Computed values

Task: estimate the HISS result for interstitial hydrogen near the 4H-SiC(1-100)/SiO<sub>2</sub> interface (z = 1.8 Å into a-SiO<sub>2</sub> (z = 0 at interface 2), nearest bonded atoms 1 O at q = +1 and 1 O at q = -1) (remark: one site in one model; involves a charge that breaks a bond of the interface's own; the H stays a proton, with its electrons on the stack's own atoms; the same calculation in HSE06 missed its lab check).
Answer: +1/0 trap level above the valence band edge of 4H-SiC 1.13 eV and 0/-1 trap level above the valence band edge of 4H-SiC 1.98 eV